Calculations on iron substituting for molybdenum (Fe_Mo) in molybdenum mononitride in Pnma (rich limits from the elemental reference phases or the onset of spontaneous vacancy formation, neglecting secondary compound phases) with PBEsol on r²SCAN geometries (remark: not checked against measurements; the perfect host can distort, which makes this less sure) yield a dissolution energy of Fe from bulk Fe (Mo-rich) of 1.21 eV and a dissolution energy of Fe from bulk Fe (N-rich) of 0.13 eV. With optB86b-vdW on r²SCAN geometries, we obtain for gallium substituting for hafnium (Ga_Hf) in hafnium nitride in Fm3̄m (remark: not checked against measurements) a Ga impurity formation energy, referenced to bulk Ga and bulk Hf of 4.37 eV. Calculations on one Ar atom in amorphous GeO₂ network (most favorable site in one cell, center to nearest glass atom 3.38 Å before insertion, shortest contact after insertion 3.39 Å for Ar–O) with rev-vdW-DF2 on r²SCAN+rVV10 geometries (remark: not checked against measurements; a learned potential made the glass) yield a binding energy of the dissolved species in the host (free gas as zero, negative if bound) of -0.22 eV. Calculations on an interstitial nitrogen atom (Nᵢ) in ditungsten carbide in P3̄1m (ground-state site, N displaces host C from its site, 6-fold W coordination, ejected C off the lattice, N from gaseous N₂) with DFT-r2SCAN (remark: not checked against measurements; the lowest interstitial has a host atom off its site, which may take a high barrier to reach; in the undisturbed crystal it would dissolve less, bind to vacancies more strongly and perhaps move faster) yield a dissolution energy neglecting zero-point vibrations of 0.95 eV and a zero-point-corrected energy of solution ΔE_sol of 0.97 eV. With DFT-r2SCAN, we obtain for beryllium substituting for nickel (Be_Ni) in nickel monoaluminide in Pm3̄m (remark: not checked against measurements) a Be impurity formation energy, referenced to bulk Be and bulk Ni of 1.32 eV. With optB86b-vdW on r²SCAN geometries, we obtain for an interstitial osmium atom (Osᵢ) in trinickel silicide in Pm3̄m (remark: not checked against measurements; it pushes an atom of Ni off its site) a solution energy of Os relative to bulk Os of 4.52 eV. With PBEsol on r²SCAN geometries, we obtain for Cd on Ti's site in TiC in Fm-3m (rich limits set by the pure elements or spontaneous vacancies, ignoring other compounds) (remark: not checked against measurements) a dissolution energy of Cd from bulk Cd (Ti-rich) of 6.72 eV and a dissolution energy of Cd from bulk Cd (C-rich) of 6.05 eV. Calculations on Bi substituting for Al in cubic rhodium aluminide (RhAl) in Pm-3m, No. 221 with RPBE on r²SCAN geometries (remark: not checked against measurements) yield a Bi impurity formation energy, referenced to bulk Bi and bulk Al of 4.82 eV. With r²SCAN+rVV10 on r²SCAN geometries, we obtain for interstitially incorporated Co in amorphous HfAl₂O₅ (in the 0 charge state, mean over the most stable site of each cell) (remark: not checked against measurements; a learned potential made the glass; the glass settled further in some cells) a solution energy relative to bulk Co of 2.22 eV and a dissolution energy with respect to a free Co atom of -2.67 eV. With r²SCAN+rVV10 on r²SCAN geometries, we obtain for one Ti atom inserted into a silicon-rich a-SiN:H network containing 13% hydrogen (in the 0 charge state, mean over the most stable site of each cell) (remark: not checked against measurements; the glass is a bond-switching model) a solution energy relative to bulk Ti of 0.09 eV and a dissolution energy with respect to a free Ti atom of -4.78 eV. Calculations on one H2 molecule in amorphous In₂O₃ network (most favorable site in one cell, center to nearest glass atom 2.22 Å before insertion, shortest contact after insertion 2.10 Å for H–O) with r²SCAN+rVV10 (remark: not checked against measurements; a learned potential made the glass; for the intact gas, which may also react with the glass) yield a binding energy of the dissolved species in the host (free gas as zero, negative if bound) of 0.54 eV and a ZPE correction to E_sol of 0.17 eV. Calculations on an interstitial iridium atom (Irᵢ) in titanium diboride in P6/mmm with RPBE on r²SCAN geometries (remark: not checked against measurements; may not be converged with the cell's size; it pushes an atom of B off its site) yield a solution energy of Ir relative to bulk Ir of 9.66 eV. Calculations on substitutional lithium (Li_Ta) in tantalum in Im3̄m with RPBE on r²SCAN geometries (remark: not checked against measurements) yield a solution energy of Li relative to bulk Li of 1.52 eV. Calculations on an interstitial chlorine atom (Clᵢ) in Ta₂AlC in P6₃/mmc (most stable position, Cl coordination: 2 Ta + 3 Al, Cl source: Cl₂(g)) with RPBE on rescaled r²SCAN geometries (remark: not checked against measurements) yield a dissolution energy neglecting zero-point vibrations of 2.53 eV and a ΔE_sol (with r2SCAN ZPE correction) of 2.57 eV. With DFT-r2SCAN, we obtain for Cl trapped at a vacancy of Al in V2AlC in P63/mmc (Cl next to 3 V, including the vacancy's formation, Cl taken from HCl with release of H2, removed Al referred to the pure element) (remark: not checked against measurements) a dissolution energy neglecting zero-point vibrations of 3.48 eV and a zero-point-corrected energy of solution ΔE_sol of 3.48 eV. With optB86b-vdW on r²SCAN geometries, we obtain for Cd on Si's site in Ti3SiC2 in P63/mmc (remark: not checked against measurements) a Cd impurity formation energy, referenced to bulk Cd and bulk Si of 1.43 eV.